Computed values

When the (110) facet of zinc-blende mercuric telluride (7.1 Å thick film) is calculated with LDA (remark: doubtful: it includes the strain energy of another functional's geometry), the specific surface energy is 0.27 J/m². When In5P4As (Imm2) is calculated with PBE, the E_form is -0.23 eV per atom. When neutral v_Si in ordered Li2MgSi0.5Sn0.5 (Cmm2, no. 35) (calculated in a cell of 32 atoms) is calculated with B3LYP (remark: doubtful), the net spin magnetic moment per cell is 0.000 μB. We ran PBE on a neutral N vacancy (next to 6 W) in TaW2N3 (P-6m2) (24-atom cell) and found that its mean radial shift ⟨Δr⟩ of the defect's first neighbours (negative if inward) is -0.030 Å and its largest displacement of a host atom is 0.056 Å.